Simulation summary

V2Mo2O11 in R-3m by r²SCAN+U => density 3.70 g/cm³, energy above competing phases 106 meV/atom
MgBeSi2P4 in I-4, C on P's site by the study of a defect (r²SCAN, against HSE06's band edges, with one trapped carrier's self-interaction removed) => defect's formation energy in mid-gap, under the growth that favours it 2.00 eV, defect's formation energy in mid-gap on its cheapest site, under the growth that favours it 2.00 eV
RbCuSn3 in I4mm, (001) surface by RPBE (remark: relaxed again to a volume 9% larger than its try's) => adsorption energy of O by RPBE 0.56 eV, adsorption energy of CO by RPBE -0.63 eV, adsorption energy of O less that of CO by RPBE 1.19 eV
La4H in P-43m, no spin by r2SCAN => density 5.72 g/cm³, cohesive energy 3.75 eV/atom, states at Fermi level 1.514 per eV per atom
Mg4Hg in I4/m by r2SCAN (remark: with spin-orbit coupling) => energy above competing phases 65 meV/atom
YWN3 in C2/c, (110) face by r2SCAN => ionization energy 5.40 eV
YSb15Br48 in Cm, (22-1) surface by r²SCAN+rVV10 => surface energy 0.19 J/m2
GaTa4Te4Se4 in F-43m, (100) face by RPBE => adsorption energy of H by RPBE 0.18 eV